Simulation summary

La3Fe2Cu2Si4 (space group Immm), neutral Cu-on-La antisite (15-fold site), 33-atom cell, from the pure elements; PBEsol; defect formation enthalpy ΔH$_f$: 3.70 eV
hexagonal CaMg$_6$Cu$_6$ (space group P6/mmm), V$_\text{Cu}^{0}$, vs. pure elements, 39 atoms/cell; PBEsol; defect formation enthalpy ΔH$_f$: 0.92 eV
rhombohedral Ga$_2$AlB$_2$As$_5$ (space group R3m), V$_\text{As}^{0}$ (next to 4 B), vs. pure elements, 30 atoms/cell; PBEsol (remark: doubtful); defect formation enthalpy ΔH$_f$: 4.08 eV
tetragonal Al$_4$CN$_2$O (space group I$\bar{4}$2m), V$_\text{O}^{0}$, vs. pure elements, 40 atoms/cell; HSE06 (remark: doubtful: it includes the strain energy of another functional's geometry); defect formation enthalpy ΔH$_f$: 6.59 eV
hexagonal Co$_3$Si$_2$ (space group P$\bar{6}$m2), V$_\text{Co}^{0}$ (next to 5 Co and 6 Si), 30-site supercell, μ_Co at the Co-rich limit; PBEsol; defect formation enthalpy ΔH$_f$: 1.67 eV
orthorhombic CaPb$_4$S$_5$ (space group Immm), V$_\text{Pb}^{0}$ (site 1 of 2), vs. pure elements, 30 atoms/cell; SCAN (remark: doubtful: it includes the strain energy of another functional's geometry); defect formation enthalpy ΔH$_f$: 2.72 eV
trigonal In$_2$AlPAs$_2$ (space group P$\bar{3}$m1), V$_\text{As}^{0}$, vs. pure elements, 24 atoms/cell; r²SCAN; defect formation enthalpy ΔH$_f$: 0.42 eV
Ba4CaInAl5 (space group P-6m2), neutral Ba vacancy (14-fold site), 44-atom cell, from the pure elements; MS0 (remark: doubtful: it includes the strain energy of another functional's geometry); defect formation enthalpy ΔH$_f$: 1.55 eV
Hf4Zr2C3N3 (space group Pmm2), neutral Hf vacancy (site 4 of 4), 24-atom cell, from the pure elements; PBEsol; defect formation enthalpy ΔH$_f$: 5.44 eV
Ti2Ru2NiAl (space group P3m1), neutral Ru vacancy (next to 2 Al, 3 Ni, 3 Ru and 6 Ti), 36-atom cell, from the pure elements; r2SCAN+rVV10; defect formation enthalpy ΔH$_f$: 2.17 eV
monoclinic Na$_2$Li$_2$HfO$_4$ (space group C2/m), V$_\text{Na}^{0}$, vs. pure elements, 27 atoms/cell; PBEsol; defect formation enthalpy ΔH$_f$: 3.70 eV
rhombohedral Fe$_4$CoGe$_2$ (space group R$\bar{3}$m), Co$_\text{Fe}^{0}$ (next to 3 Co, 7 Fe and 4 Ge), vs. pure elements, 28 atoms/cell; r2SCAN+rVV10 (remark: doubtful: it includes the strain energy of another functional's geometry); defect formation enthalpy ΔH$_f$: -0.25 eV
orthorhombic AuAg$_{14}$Zn (space group Amm2), H$_\text{i}^{0}$, vs. pure elements, 32 atoms/cell; HSE06 (remark: doubtful: it includes the strain energy of another functional's geometry); defect formation enthalpy ΔH$_f$: 0.73 eV
cubic MgTi$_3$C (space group Pm$\bar{3}$m), V$_\text{C}^{0}$, vs. pure elements, 40 atoms/cell; r²SCAN; defect formation enthalpy ΔH$_f$: 3.22 eV
W2CrS4Se2 (space group P3m1), neutral Cr interstitial, 36-atom cell, from the pure elements; r²SCAN (remark: doubtful: it includes the strain energy of another functional's geometry); defect formation enthalpy ΔH$_f$: 0.91 eV
orthorhombic Ba$_2$AuCu (space group Amm2), V$_\text{Ba}^{0}$ (6-fold site), vs. pure elements, 24 atoms/cell; r2SCAN+D4 (remark: doubtful: it includes the strain energy of another functional's geometry); defect formation enthalpy ΔH$_f$: 1.74 eV